We ran HSE06 on the (10$\bar{2}$) facet of parawollastonite (monocalcium silicate) (O (out of Ca$_2$O) termination above 2 Ca (out of Ca$_2$O) and O, from the bulk band edges) and found that its conduction band minimum below the vacuum level is 0.1 eV. We ran r2SCAN+rVV10 on the (110) Cd$_8$Te$_7$Se surface [F$\bar{4}$3m, no. 216] (half a plane of Cd$_4$Te$_4$ termination above Cd$_4$Te$_3$Se, from the bulk band edges) and found that its conduction band minimum below the vacuum level is 4.7 eV.